First-principles data

AlBN2 in Pc / hybrid DFT (HSE06) / calculated band gap E_g: 3.9 eV